Computed values

Task: estimate the DFT (PBEsol) result for a (110) slab of L10 NiCu (3.5 Å film).
Answer: work function 5.0 eV

Q: What does DFT (PBEsol) give for a (100) slab of monoclinic Ti2GeSi3 (#5) (4.2 Å film)?
A: The work function is 4.3 eV.